LDA gives CoRu3Si8 (space group R-3m) (on the lattice of CoNi3Si8) a density of states within about 0.4 eV of the Fermi level of 0.478 states/eV per atom.
r2SCAN predicts that a sheet of MoS2 (+3% uniaxial strain along a shortest lattice vector) (remark: without LO-TO splitting) has a top optical phonon of 464 cm-1.
vdW-DF-cx gives Pb2ZrHfO6 (space group I4mm) a hole mass (harmonic mean over directions) of 0.562 m_e.
PBEsol predicts that HfNb2TiO8 (space group Pm) (+1.2% uniaxial strain along [100]) has a density of states within about 0.4 eV of the Fermi level of 0.452 states/eV per atom, an energy relative to the unstrained cell of 0.613 meV/atom and a uniaxial stress, positive in tension of 1.595 GPa.
LDA predicts that Al₂GaYN₄ (space group C2/m) (+0.5% uniaxial strain along [100]) has a mean electron mass of 0.43 m_e.
PBE gives AlCo₈Ta₃ (space group R3m) (at 10 GPa) a net moment of 0.21 μB/atom.
HSE06@PBE gives ordered Cd₀.₅Hg₀.₅I₂ (space group P4̄m2) (-2.25% biaxial strain in the (001) plane) a computed band gap of 2.42 eV.
PBE gives Ti₃GeO₈ (space group Cmmm) (on the lattice of Sn3GeO8) a computed smallest direct gap of 1.130 eV.
PBE gives a 2D slab of WTaSe₄ a lattice constant a of 3.405 Å, a lattice constant b of 5.903 Å, a mean distance to the nearest neighbour of 2.568 Å, a height between the outermost atoms of 3.393 Å, a shortest distance from Ta to its first shell of neighbours of 2.588 Å and a longest distance from Ta to its first shell of neighbours of 2.613 Å.
PBE+D3(BJ) gives Zn₃S₂Se (space group P3m1) (-4.5% biaxial strain in the (0001) plane) an energy relative to the unstrained cell of 36.77 meV/atom and a mean in-plane stress, positive in tension of -6.568 GPa.
non-SCC DFTB (tight binding) predicts that α-quartz silica (-1.5% uniaxial strain along [1-100]) has an energy relative to the unstrained cell of 0.552 meV/atom and a uniaxial stress, positive in tension of -0.957 GPa.
r2SCAN gives ordered Ga₀.₅Al₀.₅P (space group R3m) (at 3 GPa) a hole mass (harmonic mean over directions) of 0.289 m_e.
PBEsol gives LiLaTe2O8 (space group I-4) (remark: doubtful) a hole mass (harmonic mean over directions) of 3.554 m_e.
r2SCAN gives a 2D slab of cupric oxide a density of states within about 0.4 eV of the Fermi level of 0.423 states/eV per atom.
PBEsol gives InGaZnO4 (space group R3m) (-1% uniaxial strain along [0001]) a mean electron mass of 0.19 m_e. In experiments on unstrained InGaZnO4 (amorphous), the electron mass is 0.34 m_e.
AM05 predicts that nickel oxide (space group R3̄m) (+3% biaxial strain in the (0001) plane) has a largest spin moment on one atom of 1.274 μB. In the lab, unstrained NiO (rhombohedral, R-3m) shows an ordered moment of 2 μB (for Ni, neutron diffraction).
PBE predicts that ordered Cd₀.₅Zn₀.₅S (space group P3m1) (+1.5% uniaxial strain along [1-100], other dimensions held) has a mean distance to the nearest neighbour of 2.421 Å, a shortest distance from S to its first shell of neighbours of 2.359 Å and a longest distance from S to its first shell of neighbours of 2.568 Å.
r2SCAN+rVV10 gives Ta3WO8 (space group Immm) (at 20 GPa) a density of states within about 0.4 eV of the Fermi level of 0.374 states/eV per atom.
HSE03 gives CaMnAsBi (space group I4/mmm) (+4.5% biaxial strain in the (001) plane, other dimensions held) (remark: doubtful: the step to a band edge, which was taken from another method's bands, may not hold here) a computed band gap of 0.46 eV.
MACE-MPA-0 (machine-learned potential) gives ordered In₀.₂₅Ga₀.₅Al₀.₂₅Sb (space group R3m) an energy of formation of -0.14 eV/atom.
PBE+U gives Pd₄Y₃EuGe₄ (space group Pmmn) a lattice constant a of 4.443 Å, a lattice constant b of 14.13 Å and a lattice constant c of 7.721 Å.
PBEsol predicts that WInO₃ (space group Pm3̄m) (started as R3c) (remark: doubtful) has a density of states within about 0.4 eV of the Fermi level of 0.248 states/eV per atom.
PBE gives NbW₃ (space group Pm3̄m) a computed band gap of 0.00 eV.
PBEsol predicts that Hg₃SSe₂ (space group I4̄m2) has a computed band gap of 0.00 eV.